Calculated properties

Task: estimate the HSE06 result for Ti2Nb2Ru (R-3m) (remark: doubtful: the cell and its end members may not have kept one structure).
Answer: excess enthalpy over a mechanical mixture of R-3m Ti4Ru and R-3m Nb4Ru 81.67 meV per atom

Task: estimate the WC result for Ti3NbRu (R3m) (remark: doubtful: it includes the strain energy of another functional's geometry).
Answer: excess enthalpy over a mechanical mixture of R-3m Ti4Ru and R-3m Nb4Ru -3.093 meV per atom